First-principles data

- InGaAlAs3 (P3m1), Si substituting for Al, 25% Si: WC (remark: doubtful) net spin magnetic moment per cell 0.336 μB, highest spin moment of any atom 0.045 μB
- ScGeBi3Te7 (P3m1), V_{Te}⁰ center (site 7 of 7), 36 atoms/cell: r²SCAN+rVV10 (remark: doubtful: the moment doesn't fit the electron count, so bands are partly filled on this k-mesh) net spin magnetic moment per cell 1.337 μB, highest spin moment of any atom 0.174 μB
- CdCr2S4 (I4_1/amd), Au_{Cd} center, site fraction 1/4: optB88-vdW net spin magnetic moment per cell 23 μB, highest spin moment of any atom 3.022 μB
- TiV3O8 (C2/m), Bi_{V} center (site 2 of 2), site fraction 1/9: HSE03 net spin magnetic moment per cell 7 μB, highest spin moment of any atom 0.816 μB
- ordered GaTe0.5Se0.25S0.25 (P3m1), P_{S} center, site fraction 1/4: DFT (LDA) (remark: doubtful) net spin magnetic moment per cell 0.099 μB, highest spin moment of any atom 0.021 μB
- ordered AlAs0.5Sb0.5 (R3m), V_{Sb}⁰ center, 28 atoms/cell: mBJ (remark: doubtful) net spin magnetic moment per cell 0.008 μB, highest spin moment of any atom 0.000 μB
- geikielite (MgTiO3) (R-3), N_{O} center, doped with 4.17% nitrogen: DFT (PBE) net spin magnetic moment per cell 1 μB, highest spin moment of any atom 0.864 μB
- alpha-LiGaO2, N_{O} center, site fraction 1/14: DFT (PBEsol) net spin magnetic moment per cell 0.999 μB, highest spin moment of any atom 0.457 μB
- HfO2 (Pca2_1), V_{Hf}⁰ center, 24 atoms/cell: DFT (PBEsol) (remark: doubtful: the moment doesn't fit the electron count, so bands are partly filled on this k-mesh) net spin magnetic moment per cell 1.693 μB, highest spin moment of any atom 0.476 μB
- ferroelectric LiTaO3 (R3c), N_{O} center, doped with 16.7% nitrogen: DFT (LDA) net spin magnetic moment per cell 1 μB, highest spin moment of any atom 0.273 μB
- 4H-Ge, In_{Ge} center (site 1 of 2), doped with 12.5% indium: DFT (PBE) (remark: doubtful) net spin magnetic moment per cell 0.198 μB, highest spin moment of any atom 0.143 μB
- alpha-KHF2 (I4/mcm), S substituting for F, 1 in 16: DFT (r2SCAN) net spin magnetic moment per cell 1 μB